At the ωB97X-D3(BJ) level, gaseous Ti(OEt)2⁻ (doublet, anion of: diethoxotitanium) shows a zero-point energy of 3.783 eV.
At the ωB97X-D3(BJ) level, gaseous RhBr3⁻ (quartet, anion of: rhodium tribromide) (remark: a ground state's spin is unsure) shows a zero-point energy of 0.052 eV.
At the ωB97X-D3(BJ) level, gaseous SiEt4⁺ (doublet, cation of: tetraethylsilane) shows a zero-point energy of 7.130 eV.
At the ωB97X-D3(BJ) level, gaseous Sn(OMe)4⁻ (doublet, anion of: tetramethoxotin) shows a zero-point energy of 4.456 eV.
According to ωB97X-D3(BJ), gaseous TiCl3(OSiH3) (name: trichloro(siloxo)titanium) has a zero-point energy of 0.935 eV.
According to ωB97X-D3(BJ), gaseous Ru(CO)(CNMe)⁻ (doublet, anion of: carbonyl(methyl isocyanide)ruthenium) has a zero-point energy of 1.481 eV.
According to ωB97X-D3(BJ), gaseous NbBr⁺ (quartet, cation of: niobium monobromide) has a zero-point energy of 0.021 eV and a harmonic wavenumber of 342 cm-1.
According to ωB97X-D3(BJ), gaseous SeF5 (name: selenium pentafluoride) has a zero-point energy of 0.340 eV, a lowest harmonic wavenumber of 174 cm-1 and a highest harmonic wavenumber of 778 cm-1.
At the ωB97X-D3(BJ) level, gaseous Rh(EtCp)(CO)2⁻ (doublet, anion of: dicarbonyl(ethylcyclopentadienyl)rhodium) shows a zero-point energy of 4.171 eV.
At the ωB97X-D3(BJ) level, gaseous InCl2(Me-amd) (name: dichloro(N,N'-dimethylacetamidinato)indium) shows a zero-point energy of 3.662 eV.
According to ωB97X-D3(BJ), gaseous Ag(N2) (name: (dinitrogen)silver) has a zero-point energy of 0.161 eV.
According to ωB97X-D3(BJ), gaseous SiHMe(OEt)2 (name: diethoxy(methyl)silane (DEMS)) has a zero-point energy of 5.156 eV.
According to ωB97X-D3(BJ), gaseous TiCl3⁻ (triplet, anion of: titanium trichloride) has a zero-point energy of 0.080 eV.
According to ωB97X-D3(BJ), gaseous BH2(NCO) (name: (isocyanato)borane) has a zero-point energy of 0.931 eV, a lowest harmonic wavenumber of 97 cm-1 and a highest harmonic wavenumber of 2699 cm-1.
According to ωB97X-D3(BJ), gaseous NbMe3 (name: trimethylniobium) has a zero-point energy of 2.761 eV.
According to ωB97X-D3(BJ), gaseous InCl2(OSiH3) (name: dichloro(siloxo)indium) has a zero-point energy of 0.862 eV, a lowest harmonic wavenumber of 30 cm-1 and a highest harmonic wavenumber of 2260 cm-1.
According to ωB97X-D3(BJ), gaseous InMe2(NMe3)⁺ (singlet, cation of: dimethyl(trimethylamine)indium) has a zero-point energy of 5.341 eV.
According to ωB97X-D3(BJ), gaseous ReCl5 (name: rhenium pentachloride) has a zero-point energy of 0.190 eV, a lowest harmonic wavenumber of 89 cm-1 and a highest harmonic wavenumber of 447 cm-1.
According to ωB97X-D3(BJ), gaseous Bi(OMe)3⁻ (doublet, anion of: trimethoxobismuth) has a zero-point energy of 3.294 eV.
According to ωB97X-D3(BJ), gaseous SnMe(OMe)3 (name: trimethoxo(methyl)tin) has a zero-point energy of 4.416 eV.
At the ωB97X-D3(BJ) level, gaseous NCl3⁺ (doublet, cation of: nitrogen trichloride) shows a zero-point energy of 0.198 eV.
According to ωB97X-D3(BJ), gaseous Zr(SiH3)(OMe)3⁻ (doublet, anion of: trimethoxo(silyl)zirconium) has a zero-point energy of 3.958 eV.
At the ωB97X-D3(BJ) level, gaseous TeHF⁻ (doublet, anion of: fluorohydridotellurium) shows a zero-point energy of 0.180 eV.
At the ωB97X-D3(BJ) level, gaseous BMe2I (name: iododimethylborane) shows a zero-point energy of 2.118 eV.